First-principles data

ordered MoAs1.5P0.5 (P1, No. 1) | DFT-LDA (remark: doubtful: it includes the strain energy of another functional's geometry) | ΔH_mix relative to MoP2 (Cmc21) and MoAs2 (Cmc21): 21.17 meV/atom
AsMoP (P1, No. 1) | hybrid DFT (HSE06) (remark: doubtful: it includes the strain energy of another functional's geometry) | ΔH_mix relative to MoP2 (Cmc21) and MoAs2 (Cmc21): 24.07 meV/atom